formula & space group & functional & result \\
\hline
Sr2PdZn5 & Cmcm & DFT-r2SCAN & imaginary part of the dielectric constant due to interband transitions at 3 eV 7.1; imaginary part of the dielectric constant due to interband transitions at 5 eV 3.4 \\
Ba1 Cu5 P3 & Cmcm & DFT-r2SCAN & imaginary part of the dielectric constant due to interband transitions at 0.5 eV 37; imaginary part of the dielectric constant due to interband transitions at 0.75 eV 31; imaginary part of the dielectric constant due to interband transitions at 1 eV 17; imaginary part of the dielectric constant due to interband transitions at 1.25 eV 11; imaginary part of the dielectric constant due to interband transitions at 1.5 eV 7.8; imaginary part of the dielectric constant due to interband transitions at 2 eV 9.5 \\
C1 Co1 Cu1 La2 & P4/mmm & DFT-r2SCAN & imaginary part of the dielectric constant due to interband transitions at 0.5 eV 70; imaginary part of the dielectric constant due to interband transitions at 0.75 eV 26; imaginary part of the dielectric constant due to interband transitions at 1 eV 23; imaginary part of the dielectric constant due to interband transitions at 1.25 eV 24; imaginary part of the dielectric constant due to interband transitions at 1.5 eV 23; imaginary part of the dielectric constant due to interband transitions at 2 eV 18 \\
Mn4InC2As & P-6m2 & DFT-r2SCAN & imaginary part of the dielectric constant due to interband transitions at 0.5 eV 32; imaginary part of the dielectric constant due to interband transitions at 0.75 eV 40; imaginary part of the dielectric constant due to interband transitions at 1 eV 29; imaginary part of the dielectric constant due to interband transitions at 1.25 eV 38; imaginary part of the dielectric constant due to interband transitions at 1.5 eV 34; imaginary part of the dielectric constant due to interband transitions at 2 eV 30 \\